crystal	system	theory	remark	result
slab model of the monoclinic Hf0.5Zr0.5O2 (011) surface (P21/c, free-standing, 8 cation layers)	Hf and Zr in alternate planes, with 3 HCl taken up on each face per 38 Å² cell	one-shot HSE06 on r2SCAN+rVV10 orbitals and geometries	not checked against measurements; some molecules are loosely bound and turn easily; sensitive to the arrangement of H; the k-mesh can miss a band edge	ionisation energy (face with the higher vacuum level) 8.61 eV; ionisation energy (face with the lower vacuum level) 7.83 eV; electron affinity (face with the higher vacuum level) 3.97 eV; electron affinity (face with the lower vacuum level) 3.19 eV; calculated band gap (counting any surface states) 4.6 eV
6-cation-layer brookite TiO2(001) slab in vacuum	indexed on a 9.2 × 5.4 × 5.1 Å cell, with 1 × (O replaced by 2 Cl) on each face per 50 Å² cell	one-shot HSE06 on r2SCAN+rVV10 orbitals and geometries	not checked against measurements; the k-mesh can miss a band edge	ionisation energy (mean of both faces) 9.21 eV
slab model of the monoclinic Hf0.5Zr0.5O2 (111) surface (P21/c, free-standing, 6 cation layers)	Hf and Zr in alternate planes, bare, doped with 1 Si for Hf per 49 Å² cell, dopants in the second cation layer	r2SCAN+rVV10	not checked against measurements; the k-mesh can miss a band edge	ionisation energy (face near the dopants) 6.87 eV; ionisation energy (far face) 6.89 eV; electron affinity (face near the dopants) 2.78 eV; electron affinity (far face) 2.81 eV; calculated band gap (counting any surface states) 4.1 eV
free-standing α-Al2O3 in the corundum structure (R-3c, (0001) slab, thickness = 7 cation layers)	indexed on a 4.8 × 4.8 × 13.0 Å cell, 2×2 cell, bare, doped with 2 N for O and 1 O vacancy per 78 Å² cell, dopants in the outermost cation layer	r2SCAN+rVV10	not checked against measurements; the k-mesh can miss a band edge	ionisation energy (face near the dopants) 5.20 eV; ionisation energy (far face) 4.61 eV; electron affinity (face near the dopants) 2.12 eV; electron affinity (far face) 1.52 eV; calculated band gap (counting any surface states) 3.1 eV
a free-standing (-111) film of 6 cation layers cut from monoclinic (P21/c) ZrO2	bare, doped with 1 Sn for Zr per 44 Å² cell, dopants in the outermost cation layer	r2SCAN+rVV10	not checked against measurements; the k-mesh can miss a band edge	ionisation energy (face near the dopants) 6.91 eV; ionisation energy (far face) 6.85 eV; electron affinity (face near the dopants) 3.27 eV; electron affinity (far face) 3.21 eV; calculated band gap (counting any surface states) 3.6 eV
free-standing HfO2 slab (parent phase: polar orthorhombic Pca21, orientation: (100), cation layers: 6)	polar axis c, 1×2 cell, bare, doped with 2 Sc for Hf and 1 O vacancy per 51 Å² cell, dopants in the second cation layer	one-shot HSE06 on r2SCAN+rVV10 orbitals and geometries	not checked against measurements; the k-mesh can miss a band edge	ionisation energy (face near the dopants) 8.14 eV; ionisation energy (far face) 8.45 eV; electron affinity (face near the dopants) 2.88 eV; electron affinity (far face) 3.19 eV; calculated band gap (counting any surface states) 5.2 eV
free-standing Hf0.5Zr0.5O2 slab (parent phase: polar orthorhombic Pca21, orientation: (111), cation layers: 6)	polar axis c, Hf and Zr in alternate planes, 1×2 cell, with 2 × (OH⁻ added on the positive face and H⁺ added on the negative face), doped with 2 Y for Hf and 1 O vacancy per 91 Å² cell, dopants in the middle layers	one-shot HSE06 on r2SCAN+rVV10 orbitals and geometries	not checked against measurements; sensitive to the arrangement of H; the k-mesh can miss a band edge	ionisation energy (polarization's positive face) 7.32 eV; ionisation energy (polarization's negative face) 6.60 eV; electron affinity (polarization's positive face) 2.58 eV; electron affinity (polarization's negative face) 1.87 eV; calculated band gap (counting any surface states) 4.7 eV
unsupported 6-cation-layer ZrO2 (101) slab cleaved from the tetragonal P42/nmc phase	indexed on a 3.6 × 3.6 × 5.2 Å cell, bare, doped with 1 Mg for Zr and 1 O vacancy per 45 Å² cell, dopants in the second cation layer	one-shot HSE06 on r2SCAN+rVV10 orbitals and geometries	not checked against measurements; the k-mesh can miss a band edge	ionisation energy (face near the dopants) 6.93 eV; ionisation energy (far face) 7.89 eV; electron affinity (face near the dopants) 1.44 eV; electron affinity (far face) 2.40 eV; calculated band gap (counting any surface states) 5.5 eV